Task: estimate the DFT (r2SCAN) result for a hydrogen interstitial defect paired with an oxygen atom occupying a phosphorus lattice site in zinc-blende GaP (space group F-43m, No. 216) (charge 0, atom: O with 3 Ga at 1.98 to 1.99 Å, part of the defect).
Answer: ground-state partial charge on oxygen from Bader analysis -1.16 e

Q: What does LC-ωPBE-D3(BJ)/SMD//B3LYP-D4 give for the aqueous-phase hydrolysis of the Sn-O linkage by H3O⁺ in the Sn(OH)3-OSn(OH)3 cluster representing SnO2 (2 further explicit waters, etchant at 1 mol/L, hydrolysis) (remark: this method missed its lab check; rough, as its top isn't a saddle; the metal has fewer neighbors than in many solids, so may react far more easily than its film; the metal may hold too few waters; ωB97M-V's barriers on metals are below measured ones; forms with a further bridge, which can be much lower, were left out)?
A: The effective activation Gibbs energy at 25 °C (maximum rise above the lowest preceding minimum, reactants included) is 45.1 kJ/mol and the log10 of the reaction rate per bond in 1/s from the Eyring equation at 25 °C with 1 M etchant is 4.9.

Q: What does DFT (r2SCAN) give for a Ga atom (bonded to 4 O; 3.81 Å from the defect) at an O vacancy (charge +2; the missing O was bonded to 3 Ga; nearest metals Ga at 1.7 Å, Ga at 2.3 Å, Ga at 2.3 Å, Ga at 3.4 Å and Ga at 3.6 Å) in amorphous indium gallium zinc oxide with an atomic ratio of In:Ga:Zn = 1:4:1 (remark: not checked against measurements; a learned potential made the glass; without the cell's charged background, about 0.2 eV higher per unit of positive charge; with the core hole its sign may differ)?
A: The initial-state Ga 1s core-level binding energy shift relative to the Ga average in the defect-free film is 0.24 eV and the Ga 1s BE shift (initial state only, same atom, defective minus pristine) is 0.14 eV.

Task: estimate the hybrid DFT (HSE06) result for wz-ZnO with a cation-site Mn concentration of 4.17% (stress-free, one quasi-random Zn46Mn2O48 cell) (remark: not checked against measurements).
Answer: ε⊥^S (static, E ⊥ c) 8.14 and static k value along c at fixed strain 9.07

Q: What does hybrid DFT (HSE06) give for a copper atom occupying an indium lattice site in tetragonal ordered In0.5Al0.5P (space group P-4m2, No. 115) (remark: less sure for a partly filled d or f shell; this method missed its lab check)?
A: The (-/0) thermodynamic transition level above the valence band edge is 0.39 eV, the (-/0) thermodynamic transition level below the conduction band edge is 1.87 eV, the (2-/-) thermodynamic transition level above the valence band edge is 1.03 eV and the (2-/-) thermodynamic transition level below the conduction band edge is 1.23 eV.

Task: estimate the hybrid DFT (HSE06) result for Ga on Al's site next to interstitial O in alpha-Al2O3 (space group R-3c) (charge +1, spin 1/2, about C1 symmetry, nucleus: Al with 6 O at 1.80 to 2.03 Å, 2.77 Å from the atom with the most spin) (remark: the isotropic part lacks core polarization).
Answer: ²⁷Al Fermi contact coupling A_iso 1.02 MHz and ²⁷Al dipolar hyperfine coupling b (A∥ = a_iso + 2b) 1.28 MHz

Q: What does PBEsol ΔSCF on r²SCAN+rVV10 geometries give for an F atom (bonded to 3 Mo of the surface; one of 2 alike) of reacted ClF3 (split into Cl (on Mo) and 3 × F (on Mo)) on 0.5 ML O(3-fold hollow)/Mo(110)-(2×1) (coverage 0.89 per nm²) (remark: its lab check passed, but had no case like this; other products may be lower)?
A: The BE(F 1s) relative to the Fermi edge with single-line experimental calibration is 684.62 eV.

Task: estimate the hybrid DFT (HSE06) result for a silicon interstitial defect in tetragonal ordered Mg0.5Zn0.5Se (space group P-4m2, No. 115) (an ordered alloy) (remark: a lower state may be missing; a charge may not be stable; this method missed its lab check on levels).
Answer: 0–0 transition energy for hole capture starting from charge state +1 1.59 eV, structural relaxation energy after a defect of charge +1 captures a hole 1.18 eV, average vibrational quantum for hole capture by a center of charge +1 18 meV, lower bound on the electron–phonon coupling strength (Huang–Rhys S) for hole capture at defect charge +1 65.4 and classical activation barrier to radiationless hole capture at a centre of charge +1 0.03 eV

Task: estimate the DFT (r2SCAN) result for a lanthanum vacancy paired with a hafnium atom occupying a lanthanum lattice site in hexagonal La2O3 (in its lowest form at each charge) (remark: not checked against measurements).
Answer: (3-/2-) thermodynamic transition level above the valence band edge 4.19 eV, linear pressure coefficient of ε(-2/-3) − E_VBM -2 meV/GPa and ∂(E_CBM − ε(-2/-3))/∂P 4 meV/GPa

Q: What does hybrid DFT (HSE06) give for an oxygen vacancy paired with a germanium atom occupying a zirconium lattice site in monoclinic ZrO2 (charge +1, spin 1/2, on the O site with 3 Zr at a mean 2.09 Å, about C1 symmetry, nucleus: O with 1 Ge at 1.96 Å and 2 Zr at 2.09 to 2.11 Å, 1.96 Å from the atom with the most spin) (remark: this charge is never the stable one)?
A: The smallest-magnitude principal value of the ¹⁷O hyperfine tensor is -40.6 MHz, the intermediate-magnitude principal value of the ¹⁷O hyperfine tensor is -40.7 MHz, the principal component of A(¹⁷O) with the largest absolute value is -93.3 MHz and the core spin-polarisation contribution to A_iso(¹⁷O) is 14.2 MHz.

Q: What does r²SCAN+rVV10 give for the etch step *Zn + *OH + HI(g) → *Zn-I + H2O(g) (HI turning OH into H2O) on hydroxylated wurtzite ZnO(10-10), with 3.0 terminal OH, 3.0 bridging OH and 3.0 H2O per nm² (1.34 nm² cell)?
A: The length of the newly formed Zn–I bond in the product is 2.57 Å.

Q: What does DFT (r2SCAN) give for a Ga atom (with a share of the trapped electrons; neighbours O at 1.88, 1.89, 2.12 and 2.14 Å; nearest metal In at 2.71 Å; 1.95 Å from the defect) at an O vacancy (charge 0; the missing O was bonded to 2 In and 2 Ga; nearest metals In at 1.9 Å, Ga at 1.9 Å, Ga at 2.4 Å, In at 2.4 Å and In at 3.6 Å) in amorphous In-Ga-Zn oxide (In:Ga:Zn = 2:3:1) (remark: not checked against measurements; a learned potential made the glass; with the core hole its sign may differ)?
A: The initial-state Ga 1s core-level binding energy shift relative to the Ga average in the defect-free film is 0.40 eV and the Ga 1s BE shift (initial state only, same atom, defective minus pristine) is 0.15 eV.

Task: estimate the ωB97M-V//ωB97X-D3(BJ) result for the gas-phase dissociative ionization e⁻ + NbPhF4 → NbPhF3 + F⁺ + 2 e⁻ (remark: not checked against measurements).
Answer: thermodynamic threshold (T = 0 K) 22.75 eV

Task: estimate the ωB97M-V/C-PCM//B3LYP-D4 result for Mo–O bond cleavage in MoO2(OH)-OMoO2OH (a cluster model of MoO3) by F⁻ in aqueous solution (1 further explicit water, etchant at 1 mol/L, a path on which the metal first binds the new group) (remark: this method missed its lab check; the change with temperature is unreliable; the metal has fewer neighbors than in many solids, so may react far more easily than its film; the metal may hold too few waters; with so few waters the barrier may be far off; ωB97M-V's barriers on metals are below measured ones; forms with a further bridge, which can be much lower, were left out).
Answer: log10 of the reaction rate per bond in 1/s from the Eyring equation at 80 °C with 1 M etchant 6.5

Q: What does transition-state theory with Eckart tunneling on r²SCAN-D4//ωB97X-D3(BJ) give for the gas-phase abstraction Cu(Me-amd) + NH2 → Cu(CH3NC(CH3)NCH2) + NH3 (Me-amd: N,N'-dimethylacetamidinate) (remark: not checked against measurements; in ωB97M-V at 300 °C it's limited by collisions, so only an upper bound; overstated, as the saddle lies below the reactants; the pair may be trapped as a complex)?
A: The log₁₀ of the rate coefficient in cm³ molecule⁻¹ s⁻¹ at 100 °C in the high-pressure limit is -9.2, the log₁₀ of the rate coefficient in cm³ molecule⁻¹ s⁻¹ at 200 °C in the high-pressure limit is -9.2, the log₁₀ of the rate coefficient in cm³ molecule⁻¹ s⁻¹ at 300 °C in the high-pressure limit is -9.1 and the log₁₀ of the rate coefficient in cm³ molecule⁻¹ s⁻¹ at 400 °C in the high-pressure limit is -9.1.

Q: What does rev-vdW-DF2 give for an ordered monolayer of the thiol C18H38S (R-SH → RS* + ½ H2, R = octadecyl) on adsorbate-free W2N(001) (tetragonal, β-Mo2N prototype) (3.64 molecules per nm², 2 per cell) (remark: this kind of calculation missed its lab check; such tilts were far too large)?
A: The average chain tilt angle with respect to the surface normal is 52 deg.

Task: estimate the PBEsol on r²SCAN+rVV10 geometries result for a free-standing (110)-cut membrane of rutile-structured GeO2 (P42/mnm) comprising 6 cationic layers (2×1 cell, bare, doped with 2 La for Ge and 1 O vacancy per 36 Å² cell, dopants in the second cation layer) (remark: not checked against measurements).
Answer: solution energy (taking up hexagonal La2O3 and giving off rutile GeO2) 0.516 eV per La and change in vacuum-level offset upon doping (face nearer the dopants minus far face) -1.48 eV

Task: estimate the r²SCAN+rVV10 result for the removal of one surface atom as SiF3(g) on 4H-SiC(11-20), originally bare, with an adsorbed HF density of 14.9 nm⁻² (1.07 nm² cell) (remark: not checked against measurements; a rebuilt layer, which a real surface needn't reach; an upper bound).
Answer: lowest removal energy found among the sites, with any ligands supplied by the surface 4.35 eV

Task: estimate the HSE06 on r²SCAN+rVV10 geometries result for monolayer TiOBr2 in the NbOI2 structure (in a form with no polar shift, on the polar form's lattice) (remark: not checked against measurements).
Answer: energy relative to the polar phase 304.51 meV per 8-atom cell

Task: estimate the ωB97M-V/C-PCM//B3LYP-D4 with no outer waters result for the complexation reaction [Ge(OH)4] + C9H7NO ⇌ [Ge(C9H6NO)(OH)3] + H2O in aqueous medium (ligand, in any protonation state: 8-hydroxyquinolinate) (remark: not checked against measurements, and ωB97M-V/SMD's mean absolute error on binding constants is 9.3 log units).
Answer: decimal logarithm of the equilibrium constant K at 25 °C 1.8

Task: estimate the r²SCAN on r²SCAN+rVV10 geometries result for the reaction W-O + HCl → W-Cl + H-O of one molecule with one W-O bond in WO3 in non-crystalline form (at one 1.81 Å bond picked as typical, with the attacked W bonded to 4 O, and the leaving O to 2 W at an angle of 124° to the bond) (remark: the same calculation in r2SCAN+rVV10 missed its lab check on reaction energies; a learned potential made the glass; its cells are open ones, with large voids; the search is unsure in glasses with a metal; the attacked bond doesn't fully break).
Answer: product-state energy with the free molecule plus empty glass as the zero of energy (negative = more stable) 0.11 eV

Q: What does HISS + transition-state theory with a kT/h prefactor give for an O vacancy near the interface of amorphous HfO2 on amorphous SiO2 (2.0 Å into the amorphous HfO2 from interface 2, total charge +1, reaction: H in the O vacancy → the vacancy + H on a nearby anion) (remark: one path at one site in one model; not checked against measurements)?
A: The log10 of the forward rate constant (s⁻¹) from the ZPE-corrected barrier at 125 °C is -31.0, the log10 of the forward rate constant (s⁻¹) from the ZPE-corrected barrier at 400 °C is -12.8, the common logarithm of the zero-point-corrected back-reaction rate in s⁻¹ at 125 °C is 2.9 and the common logarithm of the zero-point-corrected back-reaction rate in s⁻¹ at 400 °C is 7.2.

Task: estimate the PBEsol on r²SCAN+rVV10 geometries result for a shorted capacitor of polar (Pca21) Hf0.5Zr0.5O2 (111) between Ir(111) electrodes (6 cation planes thick, ordered alloy, fcc Ir strained to fit the film, abrupt single-domain model, polarization counted from cubic fluorite, with 1/2 O added and 1/2 H added for each outermost cation at its top interface) (remark: not checked against measurements).
Answer: difference in electron barrier height averaged over both contacts (upward minus downward polarisation) 0.11 eV and Eup − E_down per unit area -0.28 J m-2

Q: What does r²SCAN+rVV10 give for an O atom (bonded to C, and to W of the surface) of intact adsorbed RuCpEt(CO)2 on clean (110) surface of tungsten (coverage 0.88 per nm²)?
A: The d(O–C) is 1.28 Å, the adsorbate–substrate bond distance d(O–W) is 2.15 Å and the height relative to the topmost heavy atom of the surface before adsorption is 2.2 Å.

Task: estimate the PBEsol ΔSCF on r²SCAN+rVV10 geometries result for a C atom (in CH2; bonded to 2 H, and to 3 Cu of the surface) of the adsorbed product of the step Me* → CH2* + H* (earlier: Me is adsorbed alone) on clean (111) surface of copper (coverage 1.14 per nm²) (remark: the product may have lower forms).
Answer: BE(C 1s) relative to the Fermi edge with single-line experimental calibration 282.85 eV

Q: What does rev-vdW-DF2 give for the reaction Al(CH3)2* + Ti(CH3)Cl3* → Al(CH3)2Cl* + Ti(CH3)Cl2* on the Al-terminated Al3Ti(110) surface (remark: this method missed its lab check; further bonds break past the saddle; the top lies below the separated reactants or products)?
A: The ETS − EIS, with the reactants adsorbed separately as the initial state is 0.43 eV.

Q: What does DFT (r2SCAN) give for a Ga atom (bonded to 4 O at 1.81 to 1.91 Å) in a-Ga-Zn-O (cation ratio Ga:Zn = 1:1) (defect-free, quenched sample 4) (remark: such values missed their lab check; a learned potential made the glass)?
A: The ⁷¹Ga QCC (C_Q) is 18.8 MHz and the EFG asymmetry parameter η is 0.60.

Q: What does ωB97M-V/C-PCM//B3LYP-D4 give for the aqueous cleavage of the In-O bond of InCl2(H2O)-OIn(OH)2(H2O) (a cluster model of In2O3) by acid hydrolysis with H3O⁺ (3 further explicit waters, etchant at 1 mol/L, hydrolysis) (remark: this method missed its lab check; includes the metal's uptake of water; the metal may hold too few waters; forms with a further bridge, which can be much lower, were left out)?
A: The Gibbs energy change ΔG for forming the prereaction complex from the separated reactants at 25 °C is -113.4 kJ/mol, the ΔGTS relative to the free reactants for In–O bond scission at 25 °C is -69.8 kJ/mol and the ΔGPC relative to isolated reactants (T = 25 °C) is -55.0 kJ/mol.

Q: What does r²SCAN on HSE06 geometries give for a titanium atom occupying a hafnium lattice site paired with a gallium atom occupying a hafnium lattice site in ordered Hf0.5Zr0.5O2 (space group Pc, No. 7) (polar orthorhombic phase, Hf and Zr in alternate (001) planes, charge 0, spin 1/2, about C1 symmetry, nucleus: O with 1 Hf at 2.10 Å, 1 O at 2.17 Å, 1 Ti at 2.17 Å and 1 Zr at 2.22 Å, 2.17 Å from the atom with the most spin) (remark: a lower, rearranged state exists; in a test radical the isotropic part was over 25% off the all-electron value)?
A: The ¹⁷O hyperfine coupling (Axx + Ayy + Azz)/3 is -93.6 MHz and the anisotropic part b of the ¹⁷O hyperfine interaction (A∥ = a_iso + 2b) is -73.4 MHz.

Q: What does PBE0-D3(BJ)//ωB97X-D3(BJ) give for gaseous Fe(acac)3 (name: tris(acetylacetonato)iron) (remark: not checked against measurements)?
A: The ionisation energy (vertical) is 7.76 eV, the vertical electron affinity (VEA) is 1.41 eV and the VDE of the anion is 2.22 eV.

Q: What does ωB97M-V//ωB97X-D3(BJ) give for the gas-phase dissociative ionization e⁻ + Cr(CO)4(NMe3) → Cr(CO)4 + NMe3⁺ + 2 e⁻ (remark: not checked against measurements)?
A: The thermodynamic threshold (T = 0 K) is 9.14 eV.

Task: estimate the r²SCAN+rVV10 result for the Co adatom on single-layer 1T-PtS2 (remark: this method missed its lab check on metal adatoms).
Answer: adatom adsorption energy, E_ads = E(slab+atom) − E(slab) − E(atom) -2.412 eV